DFT results

[DFT-r2SCAN] CuAl2 [I4/mcm], free-standing 0.8 nm thick (100) film, 8 atomic layers, both faces Al-terminated and cut 1.09 Å above the next Al layer, with 3.5 N atoms/nm² adsorbed in an ordered layer on the top face, 300 K, current along [001], by projection on atomic spheres (remark: partly reconstructed from the ideal cut): ballistic conductance projected onto the N adsorbate, normalized to the total = 5.3 %, layer-resolved ballistic conductance fraction (layer 1 from the top, Al plane) = 6.6 %, layer-resolved ballistic conductance fraction (layer 2 from the top, Al plane) = 6.2 %, layer-resolved ballistic conductance fraction (layer 3 from the top, Cu plane) = 20.5 %, layer-resolved ballistic conductance fraction (layer 4 from the top, Al plane) = 7.8 %, layer-resolved ballistic conductance fraction (layer 5 from the top, Al plane) = 8.9 %